First-principles data

1. (11$\bar{2}$0) Au$_2$Cu$_2$Sn$_3$Bi surface (P3m1, no. 156), 6.4 Å film: DFT (r2SCAN) work function 4.36 eV
2. NbCoGe (Pnma): DFT-PBEsol V/N 13.7 Å3/atom